wet-etch step in which HF in water breaks the Si-C bond of the SiCN cluster model Si(NH2)3-CH2SiH3, plus 3 explicit H2O, etchant conc. 1 M, proceeding associatively
functional: ωB97M-V/SMD//B3LYP-D4
remark: this method missed its lab check
electronic energy of the reactant complex relative to the separated reactants: -62.9 kJ/mol
electronic energy of the first transition state relative to the separated reactants (Si-F forms): -53.6 kJ/mol
electronic energy of the first intermediate relative to the separated reactants (adduct): -120.1 kJ/mol
electronic energy of the second transition state relative to the separated reactants (Si-O forms and H transfer): -30.6 kJ/mol
electronic energy of the second intermediate relative to the separated reactants (adduct): -125.8 kJ/mol
electronic energy of the third transition state relative to the separated reactants (Si-C breaks and H transfer): 0.3 kJ/mol